DFT results

formula & case & functional & remark & result \\
\hline
BH$_{3}$* → BH$_{2}$* + H* on Mo(110) precovered with 5.3 Cl/nm² & simulation cell of 1.12 nm² in the surface plane & harmonic transition-state theory on r2SCAN+rVV10//rev-vdW-DF2 & the same calculation in rev-vdW-DF2 missed its lab check on clean surfaces' barriers & log10 of the forward rate constant in s⁻¹ (200 °C) 10.7; log10 of the forward rate constant in s⁻¹ (300 °C) 11.2; log10 of the forward rate constant in s⁻¹ (400 °C) 11.6 \\
cyclo[CH(O)CH$_{2}$CH$_{2}$CHCHCH]* + * → cyclo[CCH(O)CH$_{2}$CH$_{2}$CHCH]* + H* over Ru(10$\bar{1}$1) & - & harmonic transition-state theory on rev-vdW-DF2 & this method missed its lab check on barriers & log10 of the forward rate constant in s⁻¹ (200 °C) 11.6; log10 of the forward rate constant in s⁻¹ (300 °C) 11.9; log10 of the forward rate constant in s⁻¹ (400 °C) 12.1; log10 of the backward rate constant in s⁻¹ (300 °C, per site at unit coverages) 7.9 \\